Calculated properties

With harmonic transition-state theory on RPBE//rev-vdW-DF2, we obtain for the reaction Ru(C6H6)(tmm)* → Ru(tmm)* + C6H6* on Ru(0001) precovered with 10.1 O per nm² (1.59 nm² cell, tmm: trimethylenemethane) (remark: the path may rise further; only an estimate, as no saddle converged; may be too fast, as any rise to the separated fragments isn't counted; the reactant is unbound in this method, so this means little) a log10 of the forward rate coefficient in s⁻¹ at 200 °C of 7.6, a log10 of the forward rate coefficient in s⁻¹ at 300 °C of 8.6 and a log10 of the forward rate coefficient in s⁻¹ at 400 °C of 9.2.
Calculations on the reaction CH2C(O)O* → CHC(O)O* + H* on Ir(100) with harmonic transition-state theory on r2SCAN+rVV10//rev-vdW-DF2 (remark: the same calculation in rev-vdW-DF2 missed its lab check on barriers) yield a log10 of the forward rate coefficient in s⁻¹ at 200 °C of 8.7, a log10 of the forward rate coefficient in s⁻¹ at 300 °C of 9.6, a log10 of the forward rate coefficient in s⁻¹ at 400 °C of 10.2 and a lg(k_rev/s⁻¹) at 300 °C, site-normalised, unit coverages of 5.9.
With harmonic transition-state theory on r2SCAN+rVV10//rev-vdW-DF2, we obtain for the reaction Rh(MeCp)(chd)* → Rh(MeCp)* + chd* on Rh(211) precovered with 7.9 NH per nm² (1.78 nm² cell, chd: 1,3-cyclohexadiene) (remark: the same calculation in rev-vdW-DF2 missed its lab check on clean surfaces' barriers; DFT didn't follow the whole path; the slab's lower magnetic state isn't used; may be too fast, as any rise to the separated fragments isn't counted) a log10 of the forward rate coefficient in s⁻¹ at 200 °C of -4.0, a log10 of the forward rate coefficient in s⁻¹ at 300 °C of -0.9, a log10 of the forward rate coefficient in s⁻¹ at 400 °C of 1.2 and a base-10 logarithm of the reaction probability per incident gas molecule at 300 °C, if not blocked by the layer of -8.1.
Calculations on the reaction MoCp(CO)2(NO)* → Mo(CO)2(NO)* + (Cp)* on Mo(321) precovered with 10.8 NH per nm² (1.67 nm² cell) with harmonic transition-state theory on RPBE//rev-vdW-DF2 (remark: the surface itself rearranges; an adsorbed state may be short-lived; it may split as it lands; the barrier may be far too high, as the path may not begin at the reactant's lowest pose; only an estimate, as no saddle converged; may be too fast, as any rise to the separated fragments isn't counted) yield a log10 of the forward rate coefficient in s⁻¹ at 200 °C of -17.8, a log10 of the forward rate coefficient in s⁻¹ at 300 °C of -12.5 and a log10 of the forward rate coefficient in s⁻¹ at 400 °C of -8.8.